Simulation summary

Compound & Symmetry & Case & Functional & Remark & Result \\
\hline
orthorhombic La2Ni8SiGe & Immm & - & DFT-LDA & - & density of states N(E) averaged over approximately EF ± 0.4 eV 0.631 states/eV per atom \\
cubic Nb3Pd & Pm-3n & - & TPSS & - & density of states N(E) averaged over approximately EF ± 0.4 eV 1.136 states/eV per atom \\
L12 LaPb3 & Pm-3m & - & HSE06 hybrid DFT & - & density of states N(E) averaged over approximately EF ± 0.4 eV 0.555 states/eV per atom \\
monoclinic Pd2AuSn2 & C2/m & - & HSE12s & - & density of states N(E) averaged over approximately EF ± 0.4 eV 0.260 states/eV per atom \\
cubic BaSrFe2O6 & Fm-3m & - & r2SCAN meta-GGA & - & density of states N(E) averaged over approximately EF ± 0.4 eV 0.156 states/eV per atom; spin polarization near the Fermi level 26.42 %; highest zone-center phonon frequency of the computed cell 482.8 1/cm; maximum spin magnetic moment on a single atom 3.374 μB; formation energy referenced to the Pm-3m phases of BaFeO3 and SrFeO3 10.48 meV/atom \\
rhombohedral MgHg3Ir2Cu6 & R3m & - & GGA-PBEsol & - & density of states N(E) averaged over approximately EF ± 0.4 eV 0.439 states/eV per atom; arithmetic mean of the Voigt and Reuss shear moduli 45.87 GPa; Hill Young's modulus EH 124.8 GPa; highest zone-center phonon frequency of the computed cell 314.9 1/cm; formation energy referenced to the R-3m phases of Mg2IrCu3 and Hg2IrCu3 -22.67 meV/atom; νH 0.360 \\
Au2P2SeS3 & Cm & - & optB88-vdW & - & density of states N(E) averaged over approximately EF ± 0.4 eV 0.142 states/eV per atom \\
monoclinic tungsten triselenide & P2_1/c & - & vdW-DF2 & - & density of states N(E) averaged over approximately EF ± 0.4 eV 0.403 states/eV per atom \\
tetragonal ZrSc7Sb4 & I-42m & - & HSE06 hybrid DFT & - & density of states N(E) averaged over approximately EF ± 0.4 eV 0.582 states/eV per atom \\
MgZnZr2Bi2 & Imma & - & DFT-LDA & - & density of states N(E) averaged over approximately EF ± 0.4 eV 0.469 states/eV per atom \\
monoclinic Sc6Bi4SeS & C2/m & - & r2SCAN meta-GGA & - & density of states N(E) averaged over approximately EF ± 0.4 eV 0.440 states/eV per atom; highest zone-center phonon frequency of the computed cell 256.4 1/cm; formation energy referenced to the Immm phases of Sc3Bi2Se and Sc3Bi2S 0.492 meV/atom \\
Ti3Nb3C4Si2 & P3m1 & - & GGA-PBEsol & - & density of states N(E) averaged over approximately EF ± 0.4 eV 0.365 states/eV per atom; arithmetic mean of the Voigt and Reuss shear moduli 139.3 GPa; Hill Young's modulus EH 344.1 GPa; C11 378.6 GPa; C12 111.7 GPa; C13 156.1 GPa \\
monoclinic MnCr3Al2B4 & Cm & - & r2SCAN meta-GGA & - & density of states N(E) averaged over approximately EF ± 0.4 eV 0.390 states/eV per atom; arithmetic mean of the Voigt and Reuss shear moduli 200.9 GPa; Hill Young's modulus EH 474.7 GPa; highest zone-center phonon frequency of the computed cell 907.2 1/cm; formation energy referenced to the Cmmm phases of Mn2AlB2 and Cr2AlB2 -10.25 meV/atom; νH 0.181 \\
Zr2VCr & R-3m & - & r2SCAN meta-GGA & - & density of states N(E) averaged over approximately EF ± 0.4 eV 0.961 states/eV per atom; spin polarization near the Fermi level -37.26 %; maximum spin magnetic moment on a single atom 3.169 μB \\
A15 Mo3Pt & Pm-3n & - & r2SCAN-L & - & density of states N(E) averaged over approximately EF ± 0.4 eV 0.996 states/eV per atom \\
Ca4Au4AsP3 & Fmm2 & - & AM05 & - & density of states N(E) averaged over approximately EF ± 0.4 eV 0.252 states/eV per atom; formation energy referenced to the P-6m2 phases of CaAuAs and CaAuP 0.300 meV/atom \\
NiCu2 & Cmcm & on the lattice of TiCu2 & GGA-PBEsol & doubtful: the average over energy may be far from the value at the Fermi level itself, and can even change the other way & density of states N(E) averaged over approximately EF ± 0.4 eV 1.040 states/eV per atom \\
rhombohedral Sn4P5N3 & R3 & - & DFT-LDA & - & density of states N(E) averaged over approximately EF ± 0.4 eV 0.261 states/eV per atom \\
monoclinic ZrTiV4Mo6 & C2/m & - & optPBE-vdW & - & density of states N(E) averaged over approximately EF ± 0.4 eV 1.116 states/eV per atom \\
monoclinic LaYSc2Au4Al4 & C2/m & - & r2SCAN+SOC & - & density of states N(E) averaged over approximately EF ± 0.4 eV 0.464 states/eV per atom \\
AuZn & P4/nmm & - & LDA (VWN) & - & density of states N(E) averaged over approximately EF ± 0.4 eV 0.322 states/eV per atom \\
trigonal VW3Se7Te & P3m1 & - & mBEEF & - & density of states N(E) averaged over approximately EF ± 0.4 eV 0.178 states/eV per atom; spin polarization near the Fermi level 12.54 %; maximum spin magnetic moment on a single atom 1.320 μB \\
La6Sn3O2 & I4/mmm & - & WC & - & density of states N(E) averaged over approximately EF ± 0.4 eV 0.579 states/eV per atom \\
monoclinic Sc6Lu2InS3 & C2/m & - & r2SCAN+rVV10 & - & density of states N(E) averaged over approximately EF ± 0.4 eV 0.942 states/eV per atom \\